Simulation summary

Task: estimate the HSE06 on r2SCAN+rVV10 geometries result for an M-phase (P21/c) HfO2 (111) film with 3 layers of metal ions and vacuum on both sides (after in-plane lattice relaxation, areas referred to the as-cut slab, bare surfaces) (remark: not checked against measurements; the k-mesh can miss a band edge).
Answer: average bulk-based EA of the two surfaces 2.41 eV

Task: estimate the r2SCAN+rVV10 result for an M-phase (P21/c) Hf0.5Zr0.5O2 (010) film with 6 layers of metal ions and vacuum on both sides (3 H2O adsorbed on each side of the slab per 27 Å² cell, alternating Hf and Zr cation planes) (remark: not checked against measurements; some molecules are loosely bound and turn easily; sensitive to the arrangement of H; the k-mesh can miss a band edge).
Answer: χ (from bulk CBM, face with higher E_vac) 1.52 eV and EA (bulk band edge, lower-vacuum-level surface) 1.45 eV

Q: What does one-shot HSE06 on r2SCAN+rVV10 orbitals and geometries give for an antipolar Pbca ZrO2 (010) slab in vacuum (6 cation layers) (indexed with a = 10.1 Å, b = 5.3 Å, c = 5.1 Å, coverage of 2 H2O per 51 Å² on each surface) (remark: not checked against measurements; sensitive to the arrangement of H; the k-mesh can miss a band edge)?
A: The average bulk-based EA of the two surfaces is 2.40 eV.

Q: What does r2SCAN+rVV10 give for a freestanding (10-10)-oriented film of wurtzite ZnO (P63mc, 5 cation layers thick) (uncovered surfaces) (remark: not checked against measurements; the k-mesh can miss a band edge)?
A: The average bulk-based EA of the two surfaces is 5.08 eV.

Q: What does r2SCAN+rVV10 give for a free-standing (0001) film of 6 cation layers cut from wurtzite (P63mc) AlN (2×2 cell, with 3 × (NH2⁻ added on the positive face and H⁺ added on the negative face) per 33 Å² cell) (remark: not checked against measurements; sensitive to the arrangement of H; the k-mesh can miss a band edge)?
A: The electron affinity of the P+ face measured from the bulk EC is 0.90 eV and the χ (bulk CBM, P⁻ surface) is -0.65 eV.

Q: What does one-shot HSE06 on r2SCAN+rVV10 orbitals and geometries give for an unsupported (100) thin film of β-phase (C2/m) Ga2O3 with a thickness of 2 cation layers (pristine surface, indexed using lattice parameters 12.2, 3.0 and 5.8 Å) (remark: not checked against measurements; the k-mesh can miss a band edge)?
A: The average bulk-based EA of the two surfaces is 4.12 eV.

Q: What does one-shot HSE06 on r2SCAN+rVV10 orbitals and geometries give for a free-standing (11-20) film of 6 cation layers cut from α (corundum, R-3c) Al2O3 (indexed on a 4.8 × 4.8 × 13.0 Å cell, with 1 NH3 taken up on each face per 36 Å² cell) (remark: not checked against measurements; sensitive to the arrangement of H; the k-mesh can miss a band edge)?
A: The average bulk-based EA of the two surfaces is -0.62 eV.

Q: What does one-shot HSE06 on r2SCAN+rVV10 orbitals and geometries give for an isolated slab of 6 cation layers cleaved from bulk rutile GeO2 (P42/mnm) along the (101) plane ((2×1) cell, 1 NH3(ads)/46 Å² on each side) (remark: not checked against measurements; sensitive to the arrangement of H; the k-mesh can miss a band edge)?
A: The average bulk-based EA of the two surfaces is 3.29 eV.

Q: What does r2SCAN+rVV10 give for a free-standing (001) film of 6 cation layers cut from anatase (I41/amd) TiO2 (2×2 cell, with 3 NH3 taken up on each face per 57 Å² cell) (remark: not checked against measurements; sensitive to the arrangement of H; the k-mesh can miss a band edge)?
A: The χ (from bulk CBM, face with higher E_vac) is 3.04 eV and the EA (bulk band edge, lower-vacuum-level surface) is 2.47 eV.

Q: What does r2SCAN+rVV10 give for a free-standing rock-salt (Fm-3m) MgO(100) slab with 7 cation layers (3×3 lateral cell, bare surfaces) (remark: not checked against measurements; the k-mesh can miss a band edge)?
A: The average bulk-based EA of the two surfaces is -0.29 eV.